Computed values

DFT (r2SCAN) gives MoW7N8 (Imm2) a density of states within about 0.4 eV of the Fermi level of 0.315 states/eV per atom and an energy of mixing from MoN and WN in the P63/mmc structure of 7.092 meV/atom. OFR2 gives a neutral Mo vacancy (VMo) in MoNbP3Ta (Cm) (36-atom supercell) a density of states within about 0.4 eV of the Fermi level of 0.365 states/eV per atom. DFT (PBEsol) gives a Zn dopant on a Pt site (ZnPt) in Mg4PtSi2 (R-3m) (1-in-4 replacement) a density of states within about 0.4 eV of the Fermi level of 0.305 states/eV per atom. hybrid DFT (HSE06) gives neutral As on the Rh site (AsRh) (12-fold site) in As3GeRh6Sr (P-6m2) (33-atom supercell) a density of states within about 0.4 eV of the Fermi level of 0.355 states/eV per atom. DFT (r2SCAN) predicts that a Pt dopant on a Zr site (PtZr) in rock-salt zirconium(III) nitride (1-in-27 replacement) has a density of states within about 0.4 eV of the Fermi level of 0.281 states/eV per atom. LAK predicts that Ti3IrRhIn3 (P-6) has a density of states within about 0.4 eV of the Fermi level of 0.470 states/eV per atom. DFT (r2SCAN) predicts that a neutral Sb vacancy (VSb) (site 3 of 7) in GeSb7Ti4 (Pm) (24-atom supercell) has a density of states within about 0.4 eV of the Fermi level of 0.513 states/eV per atom. hybrid DFT (HSE06) gives a neutral Mo vacancy (VMo) in Mo2Nb2Si10Ta (Fmmm) (45-atom supercell) a density of states within about 0.4 eV of the Fermi level of 0.287 states/eV per atom. DFT (PBEsol) predicts that Fe4Co5 (I4/mmm) has a density of states within about 0.4 eV of the Fermi level of 0.927 states/eV per atom, a spin polarisation near the Fermi level of -61.31 % and a largest spin moment on one atom of 2.634 μB. AM05 predicts that Co4Cu (P-6m2) has a density of states within about 0.4 eV of the Fermi level of 0.960 states/eV per atom, a spin polarisation near the Fermi level of -50.29 % and a largest spin moment on one atom of 1.545 μB. DFT (r2SCAN) predicts that Fe7MnNi2Pd6 (C2) has a density of states within about 0.4 eV of the Fermi level of 0.652 states/eV per atom, a spin polarisation near the Fermi level of -61.26 % and a largest spin moment on one atom of 3.929 μB. DFT (PBEsol) predicts that a neutral Co-on-Zn antisite in CoPd6Zn (P4/mmm) (32-atom cell) has a density of states within about 0.4 eV of the Fermi level of 1.198 states/eV per atom, a spin polarisation near the Fermi level of -40.42 %, a net spin moment of the cell of 15.34 μB and a largest spin moment on one atom of 2.082 μB. DFT (PBEsol) gives Al3MoTi4 (Cm) a density of states within about 0.4 eV of the Fermi level of 0.844 states/eV per atom. DFT (PBEsol) gives IrNi8RhW2 (P-4m2) a density of states within about 0.4 eV of the Fermi level of 1.039 states/eV per atom and an energy of mixing from WRhNi4 and WIrNi4 in the F-43m structure of 0.507 meV/atom. DFT (r2SCAN) predicts that Mg2PdZn5 (I4/mmm) has a density of states within about 0.4 eV of the Fermi level of 0.291 states/eV per atom. AM05 gives a Sn dopant on an Al site (SnAl) (next to 4 Rh and 4 Ru) in Al4RhRu3 (P4/mmm) (1-in-16 replacement) (remark: doubtful) a density of states within about 0.4 eV of the Fermi level of 0.564 states/eV per atom. DFT (PBEsol) gives a neutral Cu vacancy (VCu) in AuCuIn4 (P4/mmm) (24-atom supercell) a density of states within about 0.4 eV of the Fermi level of 0.349 states/eV per atom. DFT (PBEsol) predicts that neutral Al on the Mn site (AlMn) in AlFe2Mn (F-43m) (32-atom supercell) (remark: doubtful) has a density of states within about 0.4 eV of the Fermi level of 0.853 states/eV per atom, a spin polarisation near the Fermi level of 12.93 %, a net spin moment of the cell of 19.92 μB and a largest spin moment on one atom of 2.155 μB. hybrid DFT (HSE06) gives Pd16TaIn15 (Fm-3m) a density of states within about 0.4 eV of the Fermi level of 0.348 states/eV per atom. r2SCAN+D3(BJ) predicts that a Br dopant on a Se site (BrSe) (site 1 of 4) in 4H-niobium(IV) selenide (P-6m2) (1-in-24 replacement) has a density of states within about 0.4 eV of the Fermi level of 0.707 states/eV per atom. optB88-vdW gives neutral Mn on the As site (MnAs) in AsMnRb (P4/nmm) (24-atom supercell) (remark: doubtful: this method may have relaxed the cell to another structure than the given one) a density of states within about 0.4 eV of the Fermi level of 0.708 states/eV per atom, a spin polarisation near the Fermi level of 7.28 %, a net spin moment of the cell of 1.657 μB and a largest spin moment on one atom of 3.146 μB. hybrid DFT (HSE06) gives Au4Mg2SrY (R-3m) a density of states within about 0.4 eV of the Fermi level of 0.437 states/eV per atom. r2SCAN+SOC predicts that a neutral C vacancy (VC) (next to 3 Al and 3 Nb) in Al4C6Nb3 (R-3m) (52-atom supercell) has a density of states within about 0.4 eV of the Fermi level of 0.248 states/eV per atom. HSE12s gives Ge substituting for Si (site 2 of 3) in Y2RuIr3Si4 (P-4m2) (1 in 16) a density of states within about 0.4 eV of the Fermi level of 0.381 states/eV per atom.